Computed values

- Mn5W intermetallic in #12: GGA-PBEsol heat of formation 0.10 eV/atom
- zinc zirconium nitride (Zn2ZrN2) in #164: r2SCAN+SOC heat of formation -0.69 eV/atom
- Sc2Ni8AlIn in Immm: MACE-MPA-0 (machine-learned potential) compression modulus 131 GPa
- In4Al2AsBi5 in #156: GGA-PBEsol heat of formation 0.06 eV/atom
- MgSeO4 (magnesium selenate) in #82: LDA computed minimum vertical band gap 4.168 eV
- zinc niobium boride (ZnNb2B6) in #191: LDA density of states within about 0.2 eV of the Fermi energy 0.185 states/eV per atom
- TiNbVBi intermetallic in #139: MGGAC density of states within about 0.2 eV of the Fermi energy 0.705 states/eV per atom
- Co2PtNi intermetallic in #139: HISS V/N 13.5 Å^3/atom
- copper aluminum gallium oxide (Cu2AlGaO4) in #187, 2:2 superlattice: r²SCAN (remark: doubtful) harmonic mean of the directional hole effective masses 1.709 mₑ
- titanium arsenide (Ti3As4) in #220: PET-OMat-S (machine-learned potential) V/N 17.2 Å^3/atom
- Li2Ba2SbAs in #187: GGA-PBEsol V/N 28.5 Å^3/atom
- tungsten rhenium oxide (WRe2O8) in #164: r²SCAN computed bandgap 0.00 eV
- Au3AgCu2 intermetallic in #123: PBEsol+SOC computed bandgap 0.00 eV
- B2 RhAl in Pm-3m, +2% uniaxial strain along [110]: AM05 (remark: without LO-TO splitting) maximum zone-center phonon frequency (no LO-TO splitting) 309 cm-1
- BaRhCoP2 in I-4m2, on the lattice of BaRhCoAs2: GGA-PBEsol total magnetic moment per atom 0.13 μB/atom
- PbGe3 in Cmcm, on the lattice of SnGe3: revTPSS computed bandgap 0.00 eV
- Nb2WAl intermetallic in #225: r²SCAN V/N 16.9 Å^3/atom
- thallium zirconium fluoride (Tl2ZrF6) in #164: LDA computed bandgap 4.71 eV
- La4CuIn3 in Pmm2, -1% uniaxial strain along [010]: HISS+SOC computed bandgap 0.00 eV
- diyttrium carbide electride in #166, +1.6% equibiaxial strain in (0001), other strain components zero: HSE lowest zone-center optical phonon frequency (negative if imaginary) 123.5 cm-1
- Ca3InO in Pm-3m: LDA lowest zone-center optical phonon frequency (negative if imaginary) 117.2 cm-1
- CuZn2GaTe4 in I-42m, -1.6% biaxial strain in the (100) plane: HSE computed bandgap 1.72 eV
- tin silicide (SnSi3) in #8, under biaxial strain of -1.5% in the (001) plane: GFN1-xTB (tight binding) E_strain 4.276 meV atom⁻¹, average in-plane stress (tensile positive) -1.873 GPa
- ZrCo2P2 in I4/mmm: SOGGA total magnetic moment per atom 0.19 μB/atom